Computed values

monoclinic AlO4W [C2/m], neutral vacancy on the oxygen sublattice / r²SCAN / vacancy-induced change in total magnetic moment 0.00 μB
Cs2ZnSnTe4 [I-42m], neutral Te vacancy / r2SCAN+rVV10 / vacancy-induced change in total magnetic moment 0.00 μB
rhombohedral ScSe2Y [R-3m], neutral vacancy on the scandium sublattice / r2SCAN+rVV10 / vacancy-induced change in total magnetic moment 0.00 μB
Tm2PbTe [I41/amd], neutral Te vacancy / r2SCAN+rVV10 (remark: 4f moments left out) / vacancy-induced change in total magnetic moment 0.00 μB
tetragonal ordered Mg0.5Cd0.5Se [P-4m2], neutral vacancy on the selenium sublattice / r2SCANh / vacancy-induced change in total magnetic moment 0.00 μB
orthorhombic BaNd2S4 [Pnma], neutral vacancy on the sulfur sublattice / r2SCAN+rVV10 (remark: 4f moments left out) / vacancy-induced change in total magnetic moment 0.87 μB
tetragonal CaPt2Zn4 [I4/mmm], neutral vacancy on the zinc sublattice / r²SCAN / vacancy-induced change in total magnetic moment 0.00 μB
tetragonal dititanium nitride [P4/mmm], neutral vacancy on the nitrogen sublattice / r²SCAN / vacancy-induced change in total magnetic moment 0.00 μB
LaAu4In2 [I4/mmm], neutral In vacancy / r²SCAN / vacancy-induced change in total magnetic moment 0.00 μB
yttrium hafnate pyrochlore, neutral vacancy on the oxygen sublattice / r²SCAN / vacancy-induced change in total magnetic moment 0.00 μB
tetragonal ordered In0.5Al0.5Te [I4/mcm], neutral vacancy on the indium sublattice / r²SCAN / vacancy-induced change in total magnetic moment 0.00 μB
orthorhombic MgN5Ti4 [Immm], neutral vacancy on the nitrogen sublattice / r²SCAN / vacancy-induced change in total magnetic moment 0.00 μB
trigonal scandium tellurate [P321], neutral vacancy on the scandium sublattice / r²SCAN / vacancy-induced change in total magnetic moment 1 μB
orthorhombic AgSnSr [Pnma], neutral vacancy on the strontium sublattice / r²SCAN / vacancy-induced change in total magnetic moment 0.00 μB
Ca3VN3 [Cmcm], neutral N vacancy / r²SCAN / vacancy-induced change in total magnetic moment 1 μB
Ba2Sn [Pnma], neutral Ba vacancy / r2SCAN+rVV10 / vacancy-induced change in total magnetic moment 0.00 μB
tetragonal Hg4SSe2Te [I-42m], neutral vacancy on the mercury sublattice / r2SCAN+rVV10 / vacancy-induced change in total magnetic moment 0.00 μB
rhombohedral MoO6V3 [R3], neutral vacancy on the oxygen sublattice / r2SCAN+U / vacancy-induced change in total magnetic moment 0.00 μB
rhombohedral N2ScTi2 [R-3m], neutral vacancy on the nitrogen sublattice / r²SCAN / vacancy-induced change in total magnetic moment 0.00 μB
NiGeO3 [R-3], neutral Ge vacancy / r²SCAN / vacancy-induced change in total magnetic moment 4 μB
orthorhombic Al2O6W [Pbcn], neutral vacancy on the tungsten sublattice / r²SCAN / vacancy-induced change in total magnetic moment 2 μB
thortveitite-type scandium pyrogermanate, neutral vacancy on the oxygen sublattice / HSE / vacancy-induced change in total magnetic moment 0.00 μB
Sr3Ru4O12 [I4/mmm], neutral O vacancy / r²SCAN / vacancy-induced change in total magnetic moment -1.85 μB
monoclinic Mg2N3V [Cc], neutral vacancy on the nitrogen sublattice / r²SCAN / vacancy-induced change in total magnetic moment 1 μB
cubic Hg2Nb2O7 [Fd-3m], neutral vacancy on the niobium sublattice / r²SCAN / vacancy-induced change in total magnetic moment 1 μB
rhombohedral BiCsTe2 [R-3m], neutral vacancy on the tellurium sublattice / r2SCAN+rVV10 / vacancy-induced change in total magnetic moment 0.00 μB
tetragonal copper tungsten selenide [I-42m], neutral vacancy on the tungsten sublattice / r2SCAN+rVV10 / vacancy-induced change in total magnetic moment 0.00 μB
monoclinic C6HfTa5 [C2/m], neutral vacancy on the carbon sublattice / r²SCAN / vacancy-induced change in total magnetic moment 0.00 μB
orthorhombic Hf2NZr [Cmmm], neutral vacancy on the nitrogen sublattice / r²SCAN / vacancy-induced change in total magnetic moment 0.00 μB
orthorhombic cadmium metastannate [Pnma], neutral vacancy on the oxygen sublattice / r²SCAN / vacancy-induced change in total magnetic moment 0.00 μB
AgCuCdSnSe4 [I-4], neutral Se vacancy / r²SCAN / vacancy-induced change in total magnetic moment 0.00 μB
cubic Eu3InN [Pm-3m], neutral vacancy on the nitrogen sublattice / r²SCAN / vacancy-induced change in total magnetic moment 1.31 μB